Calculated properties

Compound & Symmetry & Case & Method & Directionally averaged hole effective mass (harmonic mean) [m_0] \\
\hline
B5AlN4P2 & R3 & +1% biaxial strain in the (0001) plane & AM05 & 0.850 \\